DFT-r2SCAN gives the La-Pt compound LaPt (Cmcm) (remark: without LO-TO splitting) a highest optical phonon frequency at Γ of 126 cm-1. DFT-r2SCAN predicts that MgZn2CrN4 (Pmn21) (at 300 K) has an upper cut-off frequency enclosing 50% of the integrated spectral thermal conductivity κ(ω) for 100 nm grains of 90 cm-1 and an upper cut-off frequency enclosing 90% of the integrated spectral thermal conductivity κ(ω) for 100 nm grains of 209 cm-1. DFT-r2SCAN gives rhombohedral C3S (R3m) an average linear thermal expansion coefficient at 100 K of 3.5 ppm/°C, an average linear thermal expansion coefficient at 200 K of 7.3 ppm/°C, an average linear thermal expansion coefficient at 300 K of 8.9 ppm/°C, an average linear thermal expansion coefficient at 400 K of 9.7 ppm/°C, an average linear thermal expansion coefficient at 500 K of 10.1 ppm/°C and an average linear thermal expansion coefficient at 700 K of 10.6 ppm/°C. r²SCAN+U predicts that H2 Mn2 O6 S1 (C2/c) has a F_vib(50 K) of 123 meV per atom, a F_vib(100 K) of 121 meV per atom, a F_vib(200 K) of 113 meV per atom, a F_vib(298 K) of 99 meV per atom, a F_vib(600 K) of 25 meV per atom and a F_vib(1000 K) of -121 meV per atom. DFT-r2SCAN gives BaCa(HPO4)2 (P21/c) a barium phonon band centre of 95 cm-1, a calcium phonon band centre of 204 cm-1, a hydrogen phonon band centre of 1548 cm-1, a phosphorus phonon band centre of 633 cm-1 and an oxygen phonon band centre of 493 cm-1. r²SCAN + SOC gives holes in the valence band of Br2 Na4 O1 (I4/mmm) (remark: The holes are so heavy that they may hop rather than move in bands, which the calculation assumes) an absolute Seebeck coefficient S(T = 300 K) at doping level N = 1e+18 cm⁻³ of 787 μV K⁻¹, an absolute Seebeck coefficient S(T = 300 K) at doping level N = 1e+19 cm⁻³ of 588 μV K⁻¹, an absolute Seebeck coefficient S(T = 300 K) at doping level N = 1e+20 cm⁻³ of 391 μV K⁻¹ and an absolute Seebeck coefficient S(T = 300 K) at doping level N = 1e+21 cm⁻³ of 200 μV K⁻¹. HSE06 + SOC gives holes in the valence band of barium yttrium oxide (Cmcm) an absolute Seebeck coefficient S(T = 300 K) at doping level N = 1e+18 cm⁻³ of 743 μV K⁻¹, an absolute Seebeck coefficient S(T = 300 K) at doping level N = 1e+19 cm⁻³ of 545 μV K⁻¹, an absolute Seebeck coefficient S(T = 300 K) at doping level N = 1e+20 cm⁻³ of 349 μV K⁻¹ and an absolute Seebeck coefficient S(T = 300 K) at doping level N = 1e+21 cm⁻³ of 168 μV K⁻¹. r²SCAN and HSE06 gives Cu1 O7 P2 Zn1 (C2) an ion-clamped dielectric constant of 3.04, a refractive index of 1.74, a Δn of 0.074, a reflectivity below the band gap of 0.074, a high-frequency polarizability α∞ of 11.5 Å³ per formula unit and a largest ωLO among the polar modes of 1236 cm-1. DFT-r2SCAN predicts that silver magnesium gallium sulfide (AgMg2GaS4) (I-42m) has a static εr of 7.3. r²SCAN+rVV10 gives O9 Te4 (R-3) (remark: without LO-TO splitting) a highest optical phonon frequency at Γ of 802 cm-1. DFT-r2SCAN predicts that titanium vanadium silicide (Ti2VSi6) (C222) has a λ of 0.25, a proportion of the total e-ph coupling strength λ carried by the three lowest-lying branches of 15 %, a SC transition temperature (Tc) of 0.00 K, a superconducting Tc from anisotropic theory of 0.00 K, a Sommerfeld constant γ including the electron-phonon factor (1 + λ) of 8.1 mJ/(K² mol of formula units) and an electronic density of states N(EF) for both spin directions of 0.31 per eV per atom. DFT-r2SCAN predicts that the S 2p core level of silver indium disulfide (R-3m) (reference: 2H-TaS2, in space group 194) has an electron binding energy with the valence band edge Ev taken as zero of 160.83 eV, a core-level shift (CLS) of 0.02 eV, an initial-state component of the XPS chemical shift of -0.16 eV and a relaxation contribution to the binding energy shift of 0.18 eV.